| formula | case | method | remark | result |
|---|---|---|---|---|
| thermal ALD of Ni2Si on Ni-terminated δ-Ni2Si(100) (axes b < a < c) from Ni(dmap)2, then SiH4 | doses: 10 Pa for 2 s then 100 Pa for 10 s, with 5 s purges, dmap: 1-dimethylamino-2-propoxide | a mean-field microkinetic model on r²SCAN+rVV10//rev-vdW-DF2 (worse than guessing on published processes) | this model missed its lab check; growth from the precursor alone may be false; the model has no sink for the precursor's carbon, so any that stays limits growth; saturation is unsure, as dense layers rebuild the surface; no growth of Ni2Si, with solid C favoured; that may be false, as this functional puts deposition too far uphill; not yet steady | net growth per cycle (GPC) of Ni at 400 °C 0.013 atoms/nm²; net growth per cycle (GPC) of Si at 400 °C 0.025 atoms/nm² |
| thermal ALD of NiSi on Ni/Si-terminated NiSi(111) from Ni(CO)4, then SiH3CH3 | doses: 10 Pa for 2 s then 100 Pa for 10 s, with 5 s purges | a mean-field microkinetic model on optB88-vdW//rev-vdW-DF2 (worse than guessing on published processes) | this model missed its lab check; growth from the precursor alone may be false; the model has no sink for the precursor's carbon, so any that stays limits growth; saturation is unsure, as dense layers rebuild the surface; no growth of NiSi, with solid C favoured; that may be false, as this functional puts deposition too far uphill | net growth per cycle (GPC) of Ni at 100 °C 0.00 atoms/nm²; net growth per cycle (GPC) of Si at 100 °C 0.00 atoms/nm²; net growth per cycle (GPC) of Ni at 300 °C 0.00 atoms/nm²; net growth per cycle (GPC) of Si at 300 °C 0.00 atoms/nm² |
| thermal ALD process for NiSi2 with Ni(CH2CHCH2)2 as the first precursor and SiH4 as the second reactant on Si-terminated NiSi2(111) | doses: 10 Pa for 2 s then 100 Pa for 10 s, with 5 s purges | a mean-field microkinetic model on RPBE//rev-vdW-DF2 (worse than guessing on published processes) | this model missed its lab check; growth from the precursor alone may be false; the model has no sink for the precursor's carbon, so any that stays limits growth; saturation is unsure, as dense layers rebuild the surface; unlimited, CVD-like growth from an endless supply of gas, off the film's composition | net growth per cycle (GPC) of Ni at 400 °C 1200 atoms/nm²; net growth per cycle (GPC) of Si at 400 °C 0.0058 atoms/nm² |